Computed values

r2SCAN gives the (110) surface of fluorite-type PtAl2 (Fm-3m) (slab: large) an O adsorption energy (r2SCAN) of -1.79 eV, a CO adsorption energy (r2SCAN) of -1.04 eV and an atomic oxygen adsorption energy minus CO adsorption energy from the r²SCAN meta-GGA of -0.747 eV.